r2SCAN+rVV10 predicts that CuNa3Rb2As2 in P63/mmc, #194 has an energy separation ΔE to the next valence band of 0.00 eV.
DFT-r2SCAN predicts that Fe5TaZr2B2 in P4/mbm, #127 has a dNN(Fe–B) of 2.10 Å, a dNN(Ta–Fe) of 2.55 Å and a dNN(Zr–B) of 2.60 Å.
r2SCAN+U+rVV10 predicts that TlMn3Br8 in R-3m has a number of electrons in occupied 6s states per Tl atom of 1.6, a mean energy of the filled thallium 6s states measured from the Fermi level of -5.09 eV, a number of electrons in occupied 6p states per Tl atom of 1.3, a number of electrons in occupied 3d states per Mn atom of 5.2, a mean energy of the filled manganese 3d states measured from the Fermi level of -4.36 eV and a number of electrons in occupied 4p states per Br atom of 5.5.
DFT-r2SCAN predicts that Ag5Y6 in Immm, #71 has a dNN(Y–Ag) of 3.08 Å.
DFT-r2SCAN predicts that ZnNiGd in P-62m, #189 has a main component Vzz of the EFG tensor at Gd of 4.36 ×10²¹ V/m², a gadolinium electric field gradient (EFG) asymmetry parameter of 0.10, a size of the Gd NMR quadrupolar coupling CQ of 134 MHz, a maximum gadolinium nuclear quadrupole resonance (NQR) frequency of 67.1 MHz, a main component Vzz of the EFG tensor at Zn of 1.74 ×10²¹ V/m² and a zinc electric field gradient (EFG) asymmetry parameter of 0.92.
r2SCAN+rVV10 predicts that LaAuSnS in R-3m has an average QTAIM atomic volume of La of 22.1 Å3, an average QTAIM atomic volume of Au of 30.8 Å3, an average QTAIM atomic volume of Sn of 24.5 Å3 and an average QTAIM atomic volume of S of 29.4 Å3.
DFT-r2SCAN gives CrZrP in Pnma, #62 a (ρλ)_max (worst transport axis) of 64.5 ×10⁻¹⁶ Ω m².
DFT-r2SCAN gives Ag3CaSr2 in P-3m1, #164 an average Bader charge of Sr of 1.29 e, an average Bader charge of Ca of 1.33 e and an average Bader charge of Ag of -1.30 e.